{"compound": "monoclinic ZrO2", "space_group": "P21/c", "system": "Co on Zr's site, charge 0, spin 5/2, about C1 symmetry, nucleus: Zr with 7 O at 2.05 to 2.26 Å, 3.8 Å from the atom with the most spin", "method": "DD-PBE0 on HSE06 geometries", "remark": "hardly checked against measurements for such a metal; the isotropic part is numerically unsure by about 3 MHz; the isotropic part lacks core polarization", "a_iso(⁹¹Zr) [MHz]": -3.88}